Computed values

hydroxylated (001) face of monoclinic-phase HfO2 bearing 7.6 bridging OH groups per square nanometer, Hf atom (in Cl3Hf; bonded to 3 Cl, and to 3 O of the surface) of the adsorbed product of the step O-H* + HfCl4 → O-HfCl3* + HCl, 0.95 nm⁻² coverage
functional: PBEsol ΔSCF on r2SCAN+rVV10 geometries
remark: its lab check passed, but had no case like this; the product may have lower forms; less sure for a transition metal in a compound
ΔBE(Hf 4f7/2) vs. the substrate peak: 0.50 eV